{"compound": "BiAgPdBaSb", "space_group": "Pma2", "system": "2:2 superlattice", "method": "DFT-r2SCAN", "avg. distance from Bi to its 4 NNs [angstrom]": 2.885}